First-principles data

Ta3C2N (space group Ama2) by rVV10 -> density of states within about 0.4 eV of the Fermi level 0.455 states/eV per atom
ZrTiMoPd (space group F-43m) by r2SCAN meta-GGA -> density of states within about 0.4 eV of the Fermi level 0.555 states/eV per atom
calcium platinum germanide (Ca₂PtGe₂) (space group C2/m), neutral vacant Ca site (8-fold site), simulation box of 30 atoms by r2SCAN meta-GGA -> density of states within about 0.4 eV of the Fermi level 0.444 states/eV per atom
barium gold tin antimonide (Ba₂Au₄Sn₃Sb) (space group C222), K incorporated on the Ba sublattice, substituted fraction x = 1/6 by GGA-PBEsol -> density of states within about 0.4 eV of the Fermi level 0.460 states/eV per atom
intermetallic MgAu₆ (space group P4/mmm), neutral vacant Au site (12-fold site), simulation box of 28 atoms by r2SCAN meta-GGA -> density of states within about 0.4 eV of the Fermi level 0.271 states/eV per atom
intermetallic Ni₄CuIn (space group F4̄3m), neutral interstitial N atom, simulation box of 24 atoms by GGA-PBEsol (remark: not the ground state; doubtful) -> density of states within about 0.4 eV of the Fermi level 0.970 states/eV per atom
cubic perovskite SrFeO3 (space group Pm-3m) by DFT-LDA -> density of states within about 0.4 eV of the Fermi level 0.254 states/eV per atom, spin polarisation near the Fermi level -33.89 %, largest spin moment on one atom 2.818 μB [experimental value: ordered moment 2.7 μB (cubic perovskite, for Fe, spiral order, near-stoichiometric oxygen)]
Nb3B4 (space group C2/m), Al substituting for B (3-fold site), 1 in 20 by BEEF-vdW -> density of states within about 0.4 eV of the Fermi level 0.310 states/eV per atom
Na3B20 (space group P2/m) by SG4 -> density of states within about 0.4 eV of the Fermi level 0.093 states/eV per atom
Mg3AuN (space group Pm-3m), O substituting for N, 1 in 8 by GGA-PBEsol -> density of states within about 0.4 eV of the Fermi level 0.306 states/eV per atom
Co2Pt2Ni5 (space group C2/m) by r2SCAN meta-GGA -> density of states within about 0.4 eV of the Fermi level 0.980 states/eV per atom, spin polarisation near the Fermi level -72.08 %, shear modulus (Hill average) 90.56 GPa, Young's modulus (Hill average) 239.1 GPa, largest spin moment on one atom 2.095 μB, Poisson's ratio (Hill average) 0.320
zirconium gallium antimonide (Zr₂GaSb₃) (space group P4̄m2), Sn incorporated on the Ga sublattice, substituted fraction x = 1/4 by HISS -> density of states within about 0.4 eV of the Fermi level 0.270 states/eV per atom
Ti₃Zr₃GeSi₂ (space group P31m) by TASK -> density of states within about 0.4 eV of the Fermi level 0.591 states/eV per atom
intermetallic V₂MoCr (space group Fm3̄m), Mn incorporated on the Mo sublattice, substituted fraction x = 1/8 by r2SCAN meta-GGA -> density of states within about 0.4 eV of the Fermi level 0.927 states/eV per atom
vanadium tungsten silicide (VWSi₄) (space group P4/mmm) by optB88-vdW -> density of states within about 0.4 eV of the Fermi level 0.312 states/eV per atom
vanadium indium aluminum carbide (V₄InAlC₂) (space group P6̄m2), Ga incorporated on the In sublattice, substituted fraction x = 1/4 by r2SCAN+SOC -> density of states within about 0.4 eV of the Fermi level 0.591 states/eV per atom